First-principles data

## reaction NH* → H* + N* on Mo/Si-terminated tetragonal MoSi2(110)
harmonic transition-state theory on optB88-vdW//rev-vdW-DF2 results
remark: the same calculation in rev-vdW-DF2 missed its lab check on barriers
200 °C forward rate constant, log10(k/s⁻¹): 0.0
300 °C forward rate constant, log10(k/s⁻¹): 2.3
400 °C forward rate constant, log10(k/s⁻¹): 3.9
log10 of the reverse rate constant in s⁻¹ at 300 °C, per site at unit coverages: 1.5

## decomposition of a surface-bound C6 chain to 2 CCC adsorbates on the (0001) surface of ruthenium, chain-C6: a chain of bare carbon atoms
harmonic transition-state theory on r2SCAN+rVV10//rev-vdW-DF2 results
remark: the same calculation in rev-vdW-DF2 missed its lab check on barriers
200 °C forward rate constant, log10(k/s⁻¹): -1.5
300 °C forward rate constant, log10(k/s⁻¹): 0.9
400 °C forward rate constant, log10(k/s⁻¹): 2.5
log10 of the reverse rate constant in s⁻¹ at 300 °C, per site at unit coverages: -2.7

## the reaction cyclo[CH2CH2CH2CH2CH2CH]* → cyclo[CH2CH2CH2CH2CHCH]* + H* on Si-terminated tetragonal WSi2(112)
harmonic transition-state theory on RPBE//rev-vdW-DF2 results
200 °C forward rate constant, log10(k/s⁻¹): -4.4
300 °C forward rate constant, log10(k/s⁻¹): -1.4
400 °C forward rate constant, log10(k/s⁻¹): 0.8
log10 of the reverse rate constant in s⁻¹ at 300 °C, per site at unit coverages: 0.8

## the reaction cyclo[CH(SiI3)CHCHCHCH]* → (Cp)* + SiI3* on Si-terminated C54-TiSi2(111)
harmonic transition-state theory on r2SCAN+rVV10//rev-vdW-DF2 results
remark: the same calculation in rev-vdW-DF2 missed its lab check on barriers; a lower path, on which other bonds change too, may exist
200 °C forward rate constant, log10(k/s⁻¹): 2.9
300 °C forward rate constant, log10(k/s⁻¹): 5.0
400 °C forward rate constant, log10(k/s⁻¹): 6.5
base-10 logarithm of the reactive sticking coefficient at 300 °C: -6.6

## HN(CH₃)₂(a) → N(CH₃)₂(a) + H(a) on the Mo(110) facet
harmonic transition-state theory on RPBE//rev-vdW-DF2 results
200 °C forward rate constant, log10(k/s⁻¹): 3.6
300 °C forward rate constant, log10(k/s⁻¹): 5.2
400 °C forward rate constant, log10(k/s⁻¹): 6.3
log10 of the reverse rate constant in s⁻¹ at 300 °C, per site at unit coverages: -0.1
base-10 logarithm of the reactive sticking coefficient at 300 °C: -8.1

## reaction Cu(P(CH3)3)(acac)* → Cu(CH3C(O)CHC(CH2)O)(P(CH3)3)* + H* on Al-terminated θ-CuAl2(001), acac: acetylacetonate
harmonic transition-state theory on optB88-vdW//rev-vdW-DF2 results
remark: the same calculation in rev-vdW-DF2 missed its lab check on barriers; a bond is so stretched that an adsorbate may be little more than its pieces; a reactant or product has no intact minimum
200 °C forward rate constant, log10(k/s⁻¹): -4.1
300 °C forward rate constant, log10(k/s⁻¹): -1.1
400 °C forward rate constant, log10(k/s⁻¹): 1.1

## the reaction SiF2* → SiF* + F* on Si/Ti-terminated Ti5Si3(0001)
harmonic transition-state theory on optB88-vdW//rev-vdW-DF2 results
remark: the same calculation in rev-vdW-DF2 missed its lab check on barriers; the program warned about an electronic state; the barrier may be too low, as DFT didn't follow the whole path
200 °C forward rate constant, log10(k/s⁻¹): 7.9
300 °C forward rate constant, log10(k/s⁻¹): 8.9
400 °C forward rate constant, log10(k/s⁻¹): 9.7
log10 of the reverse rate constant in s⁻¹ at 300 °C, per site at unit coverages: 3.2
base-10 logarithm of the reactive sticking coefficient at 300 °C: 0.0

## the reaction Ir(acac)(CO)2* → Ir(acac)(CO)* + CO* on Ir(111), acac: acetylacetonate
harmonic transition-state theory on optB88-vdW//rev-vdW-DF2 results
remark: the same calculation in rev-vdW-DF2 missed its lab check on barriers
200 °C forward rate constant, log10(k/s⁻¹): 7.3
300 °C forward rate constant, log10(k/s⁻¹): 8.1
400 °C forward rate constant, log10(k/s⁻¹): 8.6
log10 of the reverse rate constant in s⁻¹ at 300 °C, per site at unit coverages: 6.8
base-10 logarithm of the reactive sticking coefficient at 300 °C: 0.0

## conversion of adsorbed Co(tmeda)Cl₂ and adsorbed Al(C₂H₅)₃ to adsorbed Co(tmeda)Cl and adsorbed Al(C₂H₅)₃Cl on the Al/Co termination of CoAl(110), tmeda: tetramethylethylenediamine
harmonic transition-state theory on r2SCAN+rVV10//rev-vdW-DF2 results
remark: the same calculation in rev-vdW-DF2 missed its lab check on barriers; the energy of spin polarization is rev-vdW-DF2's; may be too high, as its change with spin is borrowed; only an estimate, as no saddle converged; the slab's lower magnetic state isn't used
log₁₀(k_1/s⁻¹), forward step, per site with θ = 1 for each adsorbed reactant, T = 200 °C: -0.2
log₁₀(k_1/s⁻¹), forward step, per site with θ = 1 for each adsorbed reactant, T = 300 °C: 1.7
log₁₀(k_1/s⁻¹), forward step, per site with θ = 1 for each adsorbed reactant, T = 400 °C: 3.0
log10 of the reverse rate constant in s⁻¹ at 300 °C, per site at unit coverages: -3.9

## surface reaction PH(ads) → H(ads) + P(ads) on Al/Ni-terminated NiAl(110)
harmonic transition-state theory on optB88-vdW//rev-vdW-DF2 results
remark: the same calculation in rev-vdW-DF2 missed its lab check on barriers
200 °C forward rate constant, log10(k/s⁻¹): 10.4
300 °C forward rate constant, log10(k/s⁻¹): 11.0
400 °C forward rate constant, log10(k/s⁻¹): 11.4
log10 of the reverse rate constant in s⁻¹ at 300 °C, per site at unit coverages: 9.4

## reaction HI* → H* + I* on Si-terminated HfSi(210) (axes b < c < a)
harmonic transition-state theory on rev-vdW-DF2 results
remark: this method missed its lab check on barriers; the saddle is mainly another motion than the bond's breaking
200 °C forward rate constant, log10(k/s⁻¹): 12.2
300 °C forward rate constant, log10(k/s⁻¹): 12.3
400 °C forward rate constant, log10(k/s⁻¹): 12.5
log10 of the reverse rate constant in s⁻¹ at 300 °C, per site at unit coverages: 1.3
base-10 logarithm of the reactive sticking coefficient at 300 °C: 0.0

## the reaction CH2CCH* → CH2C* + CH* on Ni/Si-terminated NiSi(010) (axes b < a < c)
harmonic transition-state theory on r2SCAN+rVV10//rev-vdW-DF2 results
remark: the same calculation in rev-vdW-DF2 missed its lab check on barriers
200 °C forward rate constant, log10(k/s⁻¹): -6.2
300 °C forward rate constant, log10(k/s⁻¹): -2.8
400 °C forward rate constant, log10(k/s⁻¹): -0.3
log10 of the reverse rate constant in s⁻¹ at 300 °C, per site at unit coverages: -3.6

## loss of one Cl atom from adsorbed SiCl₂N(CH₃)₂ to the surface, forming SiClN(CH₃)₂* and Cl*, on Si-terminated NbSi₂(101̄2)
harmonic transition-state theory on r2SCAN+rVV10//rev-vdW-DF2 results
remark: the same calculation in rev-vdW-DF2 missed its lab check on barriers
200 °C forward rate constant, log10(k/s⁻¹): 6.8
300 °C forward rate constant, log10(k/s⁻¹): 7.9
400 °C forward rate constant, log10(k/s⁻¹): 8.6
log10 of the reverse rate constant in s⁻¹ at 300 °C, per site at unit coverages: 4.9

## bond scission of adsorbed CH₃OH that gives CH₃* and OH* on the Si-terminated (101̄2) surface of TaSi₂
harmonic transition-state theory on rev-vdW-DF2 results
remark: this method missed its lab check on barriers; a structure isn't fully relaxed; a lower path, on which other bonds change too, may exist
200 °C forward rate constant, log10(k/s⁻¹): 3.1
300 °C forward rate constant, log10(k/s⁻¹): 5.0
400 °C forward rate constant, log10(k/s⁻¹): 6.4
log10 of the reverse rate constant in s⁻¹ at 300 °C, per site at unit coverages: -9.6
base-10 logarithm of the reactive sticking coefficient at 300 °C: -6.7

## reaction Ta((CH3)3CN)(N(CH3)2)(NH)* → Ta((CH3)3CN)(N(CH3)2)N* + H* on N-terminated ε-TaN(10-11)
harmonic transition-state theory on optB88-vdW//rev-vdW-DF2 results
remark: the same calculation in rev-vdW-DF2 missed its lab check on barriers
200 °C forward rate constant, log10(k/s⁻¹): 1.4
300 °C forward rate constant, log10(k/s⁻¹): 3.3
400 °C forward rate constant, log10(k/s⁻¹): 4.6
log10 of the reverse rate constant in s⁻¹ at 300 °C, per site at unit coverages: -1.2

## dissociation of adsorbed CH₃CH₂C into adsorbed CH₃CHC and an adsorbed H atom on Ni-terminated δ-Ni₂Si(100) (axes b < a < c)
harmonic transition-state theory on optB88-vdW//rev-vdW-DF2 results
remark: the same calculation in rev-vdW-DF2 missed its lab check on barriers
200 °C forward rate constant, log10(k/s⁻¹): 9.8
300 °C forward rate constant, log10(k/s⁻¹): 10.4
400 °C forward rate constant, log10(k/s⁻¹): 10.9
log10 of the reverse rate constant in s⁻¹ at 300 °C, per site at unit coverages: 8.9